Calculated properties

Calculations on tetragonal Al₃Sb [I4/mmm, no. 139] with DFT-PBEsol yield an average volume per atom of 19 Å^3/atom.
Calculations on a 2D form of W₂Se₃Te (uniaxially strained in-plane by +3%, normal to a shortest lattice vector, remaining dimensions unchanged) with Stillinger-Weber (force field) yield an energy difference ΔE with respect to the unstrained lattice of 10.37 meV atom⁻¹ and a uniaxial stress (tension positive) of 3.348 N/m.
Calculations on monoclinic ZrHfBr₈ [P2, no. 3] with PBE+D3(BJ) yield an average volume per atom of 32 Å^3/atom.
With DFT-PBE, we obtain for Föppl-structure dilithium peroxide (+0.5% uniaxial strain parallel to [112̄0]) (remark: doubtful) a directionally averaged hole effective mass (harmonic mean) of 2.761 m_0.